compound & symmetry & method & remark & E$_{form}$ [eV per atom] \\
\hline
rhombohedral vanadium iron fluoride VFeF$_{6}$ & R-3 & optB88-vdW & doubtful: it includes the strain energy of another functional's geometry & -2.86 \\
rhombohedral magnesium cadmium zinc telluride MgCd$_{2}$ZnTe$_{4}$ & R3m & r²SCAN+SOC & - & -0.67 \\
trigonal Al$_{6}$PAs$_{3}$Sb$_{2}$ & P3m1 & r2SCAN & - & -0.47 \\
Ca3MgAsSe2Cl & Immm & WC & doubtful: it includes the strain energy of another functional's geometry & -1.67 \\
orthorhombic La-Pt-Al compound La$_{2}$Pt$_{2}$Al & Immm & r2SCAN & - & -1.12 \\
orthorhombic N$_{3}$Cl & Cmc2$_{1}$ & r²SCAN+D3(BJ) & - & 0.71 \\
orthorhombic ZrClBr$_{2}$ & Ama2 & HSE06+D3(BJ) & - & -1.83 \\
tetragonal lanthanum niobium sulfide LaNbS$_{4}$ & I4$_{1}$/a & TM & - & -1.42 \\
tetragonal manganese nickel silicide Mn$_{2}$NiSi & P4/mmm & optB86b-vdW & doubtful: it includes the strain energy of another functional's geometry & -0.26 \\
orthorhombic PdTeSe & Pmn2$_{1}$ & MACE-MPA-0 (machine-learned potential) & - & -0.32 \\
Sr2Ge3Al5 & P-4m2 & r2SCAN & - & -0.25 \\
cubic Pd-Al compound PdAl$_{2}$ & Fm-3m & LAK & - & -0.50 \\
orthorhombic thallium indium fluoride TlInF$_{2}$ & Imma & r²SCAN+rVV10+SOC & - & -1.81 \\
rhombohedral ordered In$_{1.5}$Al$_{0.5}$S$_{3}$ & R3 & MACE-MPA-0 (machine-learned potential) & - & -0.63 \\
La2AlPb & Amm2 & PBEsol & - & -0.49 \\
orthorhombic ordered YSb$_{0.2}$P$_{0.8}$ & Immm & r²SCAN+SOC & - & -1.75 \\
tetragonal ordered Ta$_{1.5}$Nb$_{0.5}$Mo & P4/mmm & PBEsol & - & -0.13 \\
CsVI3 & P63/mmc & r2SCAN & not the ground state & -1.40 \\
cubic Hf-Ti-Mo-Pd compound HfTiMoPd & F-43m & r2SCAN & - & -0.39 \\
orthorhombic magnesium calcium sulfide MgCa$_{2}$S$_{3}$ & Immm & PET-OMAD-S (machine-learned potential) & - & -1.95 \\
orthorhombic Zn$_{3}$Se$_{2}$Te & Pmm2 & rVV10 & doubtful: it includes the strain energy of another functional's geometry & -0.56 \\
Cd5Se3Te2 & C2/m & PBEsol & - & -0.38 \\
BaRh2Cu3 & P6/mmm & PBEsol & - & 0.02 \\
rhombohedral Ta-Ni-Co-Cu compound TaNiCo$_{3}$Cu & R3m & r²SCAN+rVV10 & - & 0.00 \\